Computed values

crystal & symmetry & system & functional & remark & mean electron effective mass [electron masses] & expt. \\
\hline
Ba3Be3As2PH3 & R3 & +2.4% biaxial strain in the (10-10) plane, other dimensions held & DFT-PBEsol & doubtful & 1.15 & - \\
tetragonal Tl$_2$TeO$_2$F$_4$ & #87 & - & HLE16 & doubtful & 5.47 & - \\
monoclinic Y$_2$ScInN$_4$ & #5 & - & DFT-PBEsol & - & 0.24 & - \\
dimorphite (tetraarsenic trisulfide) & #62 & at 2 gigapascals & N12 & - & 0.88 & - \\
monoclinic PbSi$_4$O$_9$ & #5 & - & DFT-PBEsol & doubtful & 1.42 & - \\
trigonal MgZn$_5$Te$_6$ & #156 & - & GLLB-SC & - & 0.12 & - \\
monoclinic Cu2SiS3 & Cc & - & hybrid DFT (HSE06) & - & 0.28 & - \\
fcc argon & - & at 3 gigapascals & rVV10 & - & 0.47 & Ar (solid, Fm-3m) at ambient pressure: electron mass = 0.5 m_e (from Wannier series of Xe impurity, impurity exciton spectra) \\
CaPtO3 & Cmcm & - & GLLB-SC & - & 1.28 & - \\
tetragonal Sr$_2$LiAuO$_4$ & #123 & - & MS-PBEl & - & 1.02 & - \\
monoclinic BaCF & #12 & sheared by +3% between the [100] and [010] axes & mBJ & doubtful & 1.14 & - \\
TlCu2BiCl6 & R-3 & - & DFT (r2SCAN) & doubtful & 0.58 & - \\
PbCd3S4 & Pm & +2.25% biaxial strain in the (001) plane, other dimensions held & DFT-PBEsol & - & 0.27 & - \\
rhombohedral Al$_3$BP$_4$ & #160 & - & revTPSS & - & 0.35 & - \\
RaAs2O6 & P-31m & +1.6% uniaxial strain along [1-100] & hybrid DFT (HSE06) & - & 0.40 & - \\
monoclinic Li$_2$BaGeS$_3$Se & #8 & - & DFT (r2SCAN) & - & 0.44 & - \\